{"compound": "Ni5Sn", "space_group": "R32", "method": "GGA-PBEsol", "mean density of states in a window of roughly ±0.4 eV centred on E_F [states/eV per atom]": 1.514, "spin polarization near the Fermi level [%]": -5.99, "largest atomic spin magnetic moment [μB]": 0.096}
{"compound": "scheelite CeNbO4", "method": "PBEsol+SOC", "mean density of states in a window of roughly ±0.4 eV centred on E_F [states/eV per atom]": 1.274, "largest atomic spin magnetic moment [μB]": 0.786, "maximum on-site orbital magnetic moment (absolute value) [μB]": 0.912}
{"compound": "PdAl4Si", "space_group": "R-3m", "system": "zinc replacing aluminum (ZnAl) (4-fold site), 1 in every 16 substituted", "method": "LDA", "remark": "doubtful", "mean density of states in a window of roughly ±0.4 eV centred on E_F [states/eV per atom]": 0.339}
{"compound": "TaCo6Al", "space_group": "P-6m2", "system": "neutral Al-on-Co antisite (site 2 of 2), 24-atom cell", "method": "LDA", "mean density of states in a window of roughly ±0.4 eV centred on E_F [states/eV per atom]": 1.478, "total spin magnetic moment of the cell [μB]": 0.065, "largest atomic spin magnetic moment [μB]": 0.016}
{"compound": "BaBi4O6Br2", "space_group": "I4/mmm", "system": "nitrogen replacing oxygen (NO) (next to 2 Bi), 1 in every 12 substituted", "method": "HSE06+D3(BJ)", "mean density of states in a window of roughly ±0.4 eV centred on E_F [states/eV per atom]": 0.090}
{"compound": "SiBi3O7", "space_group": "P63", "system": "neutral vacant silicon site (VSi), 44-atom supercell", "method": "GGA-PBEsol", "mean density of states in a window of roughly ±0.4 eV centred on E_F [states/eV per atom]": 0.108}
{"compound": "Sr5CaZn6", "space_group": "C2/m", "system": "La substituting for Sr (site 3 of 3), 1 in 15", "method": "GGA-PBEsol", "mean density of states in a window of roughly ±0.4 eV centred on E_F [states/eV per atom]": 0.687}
{"compound": "Nb3Te", "space_group": "Pm-3n", "system": "selenium replacing tellurium (SeTe), 25% Se-doped", "method": "GGA-PBEsol", "mean density of states in a window of roughly ±0.4 eV centred on E_F [states/eV per atom]": 0.549}
{"compound": "Hf2Ta2C3", "space_group": "P-1", "system": "neutral native hafnium interstitial (Hf(i)), 35-atom supercell", "method": "HSE", "mean density of states in a window of roughly ±0.4 eV centred on E_F [states/eV per atom]": 0.249}
{"compound": "IrPd3Ni4Si8", "space_group": "Cm", "system": "neutral Ni vacancy (site 2 of 3), 32-atom cell", "method": "GGA-PBEsol", "mean density of states in a window of roughly ±0.4 eV centred on E_F [states/eV per atom]": 0.308}
{"compound": "CuGeAsS", "space_group": "R3m", "system": "gallium replacing germanium (GaGe), 1 in every 13 substituted", "method": "AM05", "mean density of states in a window of roughly ±0.4 eV centred on E_F [states/eV per atom]": 0.159}
{"compound": "Ba2Sr3In5Sn", "space_group": "P-6m2", "method": "r2SCAN+SOC", "mean density of states in a window of roughly ±0.4 eV centred on E_F [states/eV per atom]": 0.366}
{"compound": "CoPt6Ni5", "space_group": "P4/mmm", "method": "GGA-PBEsol", "mean density of states in a window of roughly ±0.4 eV centred on E_F [states/eV per atom]": 1.420, "spin polarization near the Fermi level [%]": -40.34, "largest atomic spin magnetic moment [μB]": 1.974}
{"compound": "PtCu3Zn4", "space_group": "Pmma", "method": "MS-PBEl", "mean density of states in a window of roughly ±0.4 eV centred on E_F [states/eV per atom]": 0.291}
{"compound": "6R-CaSi2", "space_group": "R-3m", "method": "GGA-PBEsol", "mean density of states in a window of roughly ±0.4 eV centred on E_F [states/eV per atom]": 0.195}
{"compound": "ZrNi2Si2", "space_group": "I4/mmm", "method": "r2SCAN+rVV10+SOC", "mean density of states in a window of roughly ±0.4 eV centred on E_F [states/eV per atom]": 0.576}